Simulation summary

the reaction W(Cp)* + H* → W* + CpH* on W(110) was studied in r2SCAN+rVV10//rev-vdW-DF2 (remark: the same calculation in rev-vdW-DF2 missed its lab check; the saddle is only one stage's, and another may be higher; DFT didn't follow the whole path), where its reaction barrier referenced to the separately adsorbed reactants equals 1.73 eV.
Within RPBE ΔSCF on r2SCAN+rVV10 geometries, a surface Mo atom (bonded to 10 Mo, and to As of the adsorbate; 0.1 Å above the adsorbate-free surface's top heavy atom) beside intact adsorbed AsH3 on adsorbate-free Mo(110) (coverage 0.89 per nm²) (remark: its lab check passed, but had no case like this; at best metastable, as a reacted form is lower) is found to have a Mo 3d5/2 binding energy (referenced to the Fermi level, calibrated to one measured line) of 227.60 eV and a Mo 3d5/2 chemical shift referenced to the substrate's own Mo 3d5/2 line of -0.30 eV.
Within r2SCAN meta-GGA, wurtzite Al0.67Sc0.33N with Ga on 8.33% of the cation sites ((0001) film at +1% biaxial strain, one quasi-random Al28Sc16Ga4N48 cell, uniform polarization reversal through the layered hexagonal structure) (remark: not checked against measurements) is found to have an energy barrier to polarisation reversal, ΔE_b of 195.0 meV per formula unit and an energy of the switched state referenced to the as-built state, dopants staying on the same sites of 2.3 meV per formula unit.
Within ωB97M-V/SMD//B3LYP-D4, the aqueous cleavage of the Si-O bond of Si(CH3)2(OH)-OSi(OH)3 (a cluster model of a low-k organosilicate) by water (helped by H3PO4) (3 further explicit waters, etchant at 1 mol/L, associative path) (remark: this method missed its lab check) is found to have an electronic complexation energy (reactant complex minus separated reactants) of -62.6 kJ/mol, an electronic energy change from the isolated reactants to the first TS (silicon–oxygen bond formation and hydrogen transfer) of 26.6 kJ/mol, an electronic energy of INT (adduct) relative to infinitely separated reactants of 22.5 kJ/mol, an E_elec(TS2, Si–O breaking and H transfer) − E_elec(separated reactants) of 28.9 kJ/mol and an E_el(product complex) − E_el(separated reactants) of -52.7 kJ/mol.
Nickel at the hafnium position in monoclinic hafnium(IV) oxide [P21/c] (charge +2, spin 1, about C1 symmetry, nucleus: O with 1 Ni at 1.94 Å and 2 Hf at 2.33 to 2.48 Å, with the most spin) was studied in r2SCAN on HSE06 geometries (remark: a lower, rearranged state exists), where its ¹⁷O quadrupole coupling constant equals -10.5 MHz and its site spin magnetisation (Voronoi-cell integration) equals 0.857 electrons.
Within r2SCAN+rVV10, cation-anion co-doped m-ZrO2 (P21/c), La on 6.25% of cation sites, H on 3.12% of anion sites (stress-free, one quasi-random Zr30La2O62H2 cell) (remark: not checked against measurements) is found to have a VRH bulk modulus of 154 GPa and a VRH shear modulus of 85 GPa.
Within HSE06 ΔSCF on r2SCAN geometries, the oxygen–oxygen complex (O_i–O_i) in alpha-aluminum(III) oxide [R-3c] (charge -2, atom: O with 4 Al at 1.86 to 1.91 Å and 5 O at 2.22 to 2.39 Å, part of the defect) (remark: such values missed their lab check) is found to have an O 1s core-level binding energy shift from the defect-free crystal of -2.06 eV.
Within r2SCAN+SOC + Boltzmann transport with a constant mean free path, alpha-zirconium (r2SCAN structure) (remark: the same calculation in r2SCAN missed its lab check) is found to have an ordinary R_H (B ∥ a, B → 0, 295 K) of -2.88 ×10⁻¹⁰ m³/C, a normal Hall coefficient at 295 K in a weak magnetic field parallel to c (negative for n-type conduction) of 1.00 ×10⁻¹⁰ m³/C and an ordinary R_H at 295 K (low-field limit, directional average, negative if electron-like) of -1.59 ×10⁻¹⁰ m³/C.